DFT results

With HSE06 on r2SCAN geometries, we obtain for a Ga atom (with a share of the trapped electrons; neighbours O at 1.85, 1.92 and 1.96 Å; nearest metal In at 2.76 Å; 1.69 Å from the defect) at an O vacancy (charge 0; the missing O was bonded to 1 In, 1 Ga and 2 Zn; nearest metals Ga at 1.7 Å, In at 1.8 Å, Zn at 2.5 Å, Zn at 2.6 Å and Ga at 3.4 Å) in a-InGaZnO4 model prepared by cooling at 270 K/ps (remark: such values missed their lab check; a learned potential made the glass) a ⁷¹Ga QCC (C_Q) of -20.5 MHz and a ηQ of 0.87.
With LAK on r2SCAN geometries, we obtain for a Ga atom (bonded to 4 O; 3.66 Å from the defect) at an O vacancy holding one H (charge +1; as H on metal; the missing O was bonded to 3 Ga; nearest metals Ga at 1.9 Å, Ga at 2.2 Å, Ga at 2.3 Å, Ga at 3.3 Å and Ga at 3.7 Å) in a-Ga2O3 (remark: such values missed their lab check; a learned potential made the glass; the sign means little, as η is near 1) a ⁷¹Ga QCC (C_Q) of 17.0 MHz.